Computed values

Formula & Symmetry & Case & Method & Remark & Result \\
\hline
splitting of chemisorbed CHCHC into adsorbed CCHC and a hydrogen adatom on Al-terminated Al3Ta(110) & - & - & optB88-vdW//rev-vdW-DF2 & not checked against measurements & ΔE_r (each adsorbed species calculated separately) 0.67 eV \\
bare RuAl(110) & - & Sn atom (bonded to 4 N, and to 2 Al and 2 Ru of the surface) of intact adsorbed Sn(NMe2)4, coverage 1.00 per nm² & PBEsol ΔSCF on r2SCAN+rVV10 geometries & its lab check passed, but had no case like this; partly dissociated, with a bond stretched by over 18%; its calibration, in a metal, may not carry over; at best metastable, as a reacted form is lower & Fermi-referenced Sn 3d5/2 XPS binding energy calibrated to a single measured peak 485.50 eV \\
bare TiN(100) & - & N atom (in C6H18HfN3; bonded to 2 C and Hf, and to Ti of the surface; one of 2 alike) of the adsorbed product of the step Hf(NMe2)4 → Hf(NMe2)3* + NMe2*, coverage 0.86 per nm² & r2SCAN ΔSCF on r2SCAN+rVV10 geometries & not checked against measurements; the program warned about the relaxation's electronic state; the product may have lower forms & initial-state component of the N 1s chemical shift with respect to N with one Hf and 2 C neighbours in tetrakis(dimethylamino)hafnium vapour, after addition of the pre-adsorption surface work function 1.04 eV \\
the (20-21)[1-210] symmetric tilt grain boundary in hcp Hf & - & - & r2SCAN & - & distance from the centre of the largest interstitial void to the nearest atomic nucleus 2.22 Å \\
Ir(111), with a quarter layer of O in fcc hollows (2×2) & - & surface Ir atom (bonded to 9 Ir, and to P of the adsorbate; 1.2 Å below the adsorbate-free surface's top heavy atom) beside reacted PH3 (split into HP (on Ir and O), OH (with O from the slab, with no bond to the surface) and H (on Ir)), coverage 0.98 per nm² & RPBE ΔSCF on r2SCAN+rVV10 geometries & its lab check passed, but had no case like this; other products may be lower & Fermi-referenced Ir 4f7/2 XPS binding energy calibrated to a single measured peak 60.53 eV; Ir 4f7/2 core-level shift with respect to the substrate line -0.28 eV \\
β-Si3N4(0001) slab capped with 6.0 OH/nm² and 6.0 NH/nm² & - & etch step (*N)2(*NH)Si(OH) + H2O(g) → (*N)(*NH)Si(OH)2 + *NH (H2O breaking the Si-N back bond (to *N)), A_cell = 1.50 nm² & rev-vdW-DF2//r2SCAN+rVV10 & r2SCAN+rVV10 missed its lab check on barriers; the surface is metastable, as it has a lower form & E_a (from the adsorbed state) 1.90 eV; transition-state energy minus the sum of the isolated reactant energies 1.32 eV; backward barrier 0.67 eV \\
gaseous ZrBr⁻ & - & triplet, anion of: zirconium monobromide & r2SCAN-D4//ωB97X-D3(BJ) & the singlet is spin-contaminated, so the true gap is probably about twice this & E(singlet) − E(triplet) 0.23 eV \\
gas-phase addition TS for MoOCl3 + BH3 → MoH(BH2O)Cl3 & - & doublet path, step 2 of 2 & ωB97X-D3(BJ) & - & magnitude of the imaginary vibrational frequency 321 cm⁻¹; total Hirshfeld charge of the reactant 1 fragment -0.06 e; integrated spin density on the atoms of reactant 1 1.00 \\
Ti(NMe2)4 adsorbed on 4H-SiC(0001), with one H on each top Si atom & - & 1.02 intact molecules per nm² & HSE06-D3//r2SCAN+rVV10 & not checked against measurements & energy of adsorption, negative when adsorption is favorable -0.73 eV \\
the aqueous cleavage of the Si-O bond of Si(OSiH3)3-OH (a cluster model of SiO2) by HF & - & 3 further explicit waters, etchant at 1 mol/L, associative path & PBE0-D3(BJ)/SMD//B3LYP-D4 & this method missed its lab check & G_rel of the product complex (25 °C, reference: infinitely separated reactants) 18.3 kJ mol⁻¹ \\
gaseous Se(tBu)Cl & - & name: (tert-butyl)chloroselenium & ωB97M-V//ωB97X-D3(BJ) & - & cation energy change on optimisation from the neutral molecule's geometry -0.11 eV \\
reaction Rh(acac)(cod)(g) + 3/4 CH3OH(g) → Rh(s) + CH2CO(g) + 5 C2H4(g) + 7/4 CO(g) & - & acac: acetylacetonate, cod: 1,5-cyclooctadiene & optB88-vdW//rev-vdW-DF2 & this method missed its lab check, putting depositions too far uphill & ΔE_elec of reaction 5.77 eV; reaction free energy at 200 °C with each gas at 1 bar 0.22 eV; reaction free energy at 300 °C with each gas at 1 bar -0.81 eV; reaction free energy at 400 °C with each gas at 1 bar -1.83 eV \\
amorphous InGaZnO4 with 6.9 OH per nm² & - & reaction O-SiH2I* + H2O → O-SiH2(OH)* + HI (co-reactant's ligand exchange; following O-H* + SiH2I2 → O-SiH2I* + HI; the grafted Si is bonded to one O of the surface), 1.16 nm² cell & RPBE//r2SCAN+rVV10 & r2SCAN+rVV10 missed its lab check on barriers; a higher saddle may lie on the way; a lower path may exist; one patch of a glass that a learned potential made & activation energy from an intermediate 0.63 eV; ΔE‡ measured from the infinitely separated reactants 0.39 eV; barrier for the back reaction out of an intermediate 1.25 eV; overall activation energy, largest rise from any state to a later one, with desorption included 1.07 eV \\
polar orthorhombic (Pca21) Hf0.5Zr0.5O2 with Ta on 3.12% of the cation sites and N on 1.56% of the anion sites & - & stress-free, one quasi-random Zr16Hf15TaO63N cell, uniform polarization reversal with oxygen crossing the cation planes, through Pbcm & LDA & not checked against measurements & energy barrier to polarisation reversal, ΔE_b 142.6 meV per formula unit; ΔE(reversed − initial), same dopant site occupancy 3.4 meV per formula unit; half of the polarisation reversal 2P_s along the c-axis 66.7 μC/cm2 \\
bond-breaking step that turns adsorbed CH3CH(CH3)NCCH3 into adsorbed CH3CH(CH3)NCCH2 plus hydrogen adatom on Ni/Si-terminated NiSi(111) & - & - & r2SCAN+rVV10//rev-vdW-DF2 & not checked against measurements & ΔE_r (each adsorbed species calculated separately) -0.10 eV \\
gas-phase dissociation MgCp(NHMe) → MgCp + NHMe & - & - & B2GP-PLYP-D3(BJ)//ωB97X-D3(BJ) & not checked against measurements & bond cleavage energy at 0 K 3.14 eV \\
gallium phosphide & No. 186 & I1-type BSF on (0001) & r2SCAN & - & excess volume per unit fault area, ΔV/A -0.017 Å; fault-induced potential step ΔV (electron potential energy), crossing towards the cation face 0.003 eV \\
fifth transition state in the aqueous cleavage of the Si-N bond of Si(NHSiH3)2(OH)-NHSiH3 (a cluster model of silicon nitride) by HF with H3PO4 & - & 3 further explicit waters, etchant at 1 mol/L, its parts already together, associative path; at this point: Si-N breaks & ωB97M-V/SMD//B3LYP-D4 & - & Si-N Wiberg bond order (bond to the leaving group) 0.17; net atomic charge of the silicon centre from intrinsic atomic orbitals 1.86 e; intrinsic atomic orbital (IAO) charge of the departing nitrogen -0.99 e \\
amorphous InGaZnO_x (In/Ga/Zn molar ratio 1/3/6) & - & O atom (bonded to 1 In and 3 Zn; 3.73 Å from the defect) at an O vacancy holding one H (charge +1; as H on metal; the missing O was bonded to 1 In, 1 Ga and 2 Zn; nearest metals Ga at 1.9 Å, Zn at 2.0 Å, Zn at 2.4 Å, In at 2.8 Å and Zn at 3.6 Å) & r2SCAN & not checked against measurements; a learned potential made the glass; without the cell's charged background, about 0.2 eV higher per unit of positive charge; with the core hole its sign may differ & O 1s BE shift (initial state only) vs. mean O BE of the defect-free film -0.25 eV; O 1s BE shift (initial state only, same atom, defective minus pristine) 0.06 eV \\
amorphous Al2O3 with 7.2 OH per nm² & - & reaction Mo(C6H6)2 → Mo(C6H6)* + C6H6 at a full inhibitor layer of acetylacetone (enol) (bound by Hacac + OH* → C5H7O2* + H2O; 3.6 per nm²), less one molecule per cell,, 1.11 nm² cell & rev-vdW-DF2//r2SCAN+rVV10 & not checked against measurements; a lower path may exist; a structure isn't fully relaxed; from a constrained structure, not a true saddle; one patch of a glass that a learned potential made; the constraint may raise the top; the slab has a lower form; the true top may be higher & transition-state level, with the zero of energy at the separated reactants 2.03 eV; ΔE_TS = E_TS(with inhibitor) − E_TS(without inhibitor), best site on each surface 0.97 eV \\
the gas-phase abstraction BBr3 + SiCl3 → BBr2 + SiBrCl3 & - & - & ωB97X-D3(BJ) & - & ΔS_r(T = 298 K, P = 1 bar) 3.9 J/(mol K); change in zero-point energy on reaction -1.6 kJ mol⁻¹ \\
Mg-substituted wurtzite ZnO (50% of all cation sites) with substitution limited to every second c-plane cation layer & - & mechanically free, Zn24Mg24O48 cell, homogeneous polarity inversion along the layered hexagonal pathway & PBEsol & the same calculation in r2SCAN+rVV10 missed its lab check; real films switch at far lower fields & E_c,int from the path's maximum slope, forward direction 10.0 MV/cm; E_c,int from the path's maximum slope, backward direction 10.0 MV/cm \\
gas-phase reaction Zr(N(CH3)2)4 + SiH(NH2)3 → ZrH(N(CH3)2)3 + Si(NH2)3(N(CH3)2) & - & second reactant: a molecular model of a hydride on nitride; surface modeled: silicon nitride & r2SCAN-D4//ωB97X-D3(BJ) & not checked against measurements & molar reaction enthalpy Δ_rH at T = 298 K 26.0 kJ mol⁻¹ \\
intermediate in the aqueous cleavage of the Si-Si bond of Si(OH)3-SiH3 (a cluster model of silicon) by HF & - & 1 further explicit water, etchant at 1 mol/L, associative path; at this point: adduct & ωB97M-V/SMD//B3LYP-D4 & - & Si-Si WBO (bond to leaving group) 0.89; net atomic charge of the silicon centre from intrinsic atomic orbitals 1.57 e; intrinsic atomic orbital (IAO) charge of the departing silicon 0.29 e; Wiberg bond index (WBI) for the new Si-F bond 0.52 \\
SiIN(C(CH3)(NCH3))(CH3) surface species on (100)-oriented, Ni-terminated delta-Ni2Si (axes chosen so that b < a < c) & - & - & optB88-vdW//rev-vdW-DF2 & the same calculation in rev-vdW-DF2 missed its lab check; an adsorbate has partly split & formation energy with respect to gaseous CH4, NH3, SiH4, HI and H2 0.62 eV \\
pair of neutral F and Ir atoms in vacuum & - & lowest electronic state found, head-on collision, vs. center-of-mass energy & scalar-relativistic CCSD(T) & not checked against measurements & closest-approach distance at 1000 eV 0.503 Å; closest-approach distance at 3000 eV 0.3432 Å \\
Sc adsorbed on free-standing single-layer h-BN & - & - & rev-vdW-DF2 & - & lowest-energy charge state for a mid-gap Fermi level 0.00 e \\
copper dialuminide & No. 140 & Mo substitutional on Al & optB86b-vdW on r2SCAN geometries & not checked against measurements & dissolution energy of Mo with elemental bulk Mo and Al as reference states 0.88 eV \\
MgF2(110) surface & - & reaction Mg* + F* + SiI4(g) → MgI* + SiFI3(g) at a top Mg atom (originally bonded to 5 F), 1.58 nm² slab cell & HSE06-D3(BJ)//r2SCAN+rVV10 & not checked against measurements & reaction energy for uptake of the ligand -0.07 eV \\
amorphous WO3 with 4.1 OH per nm² (a model of tungsten's native oxide) & - & MoCl5 adsorbed on a full inhibitor layer of butanethiol (bound by BuSH + OH* → C4H9S* + H2O; 4.1 per nm²), less one molecule per cell,, 1.46 nm² cell & HSE06-D3(BJ)//r2SCAN+rVV10 & not checked against measurements; includes a rearrangement of the surface; one patch of a glass that a learned potential made & molecular ΔE_ads (negative for binding) -1.53 eV \\
the aqueous equilibrium [Co(H2O)6]²⁺ + C3H5O3⁻ ⇌ [Co(C3H5O3)(H2O)5]⁺ + H2O & - & ligand, in any protonation state: L-lactate & ωB97M-V/C-PCM//B3LYP-D4 with no outer waters & the same calculation in ωB97M-V/SMD missed its lab check & common logarithm of the equilibrium binding constant at 25 °C 9.3 \\
gold & No. 225 & shear plane (111), shear direction [11-2], remaining stresses zero & PBEsol & so low a stress is rough, and there may be a later peak & Cauchy shear stress at 14% shear strain 0.68 GPa; Cauchy shear stress at 17.5% shear strain 0.57 GPa \\